First-principles data

## ZB GaAs, Sn replacing As, μ$_{tot}$(q = 0) = 1 μB, μ$_{tot}$(q = -1) = 0 μB
HISS results
remark: such values missed their lab check
effective mode energy in charge state 0, one-dimensional 0/-1 configuration coordinate: 17 meV
reorganization energy in charge state -1, from the optimized geometry of charge state 0: 0.24 eV
Huang–Rhys S of the final charge state -1 after a vertical transition at the geometry of charge state 0: 10
effective mode energy in charge state -1, one-dimensional 0/-1 configuration coordinate: 22 meV
0 K emission peak width (FWHM) for capture of a CBM electron by the 0 charge state: 0.18 eV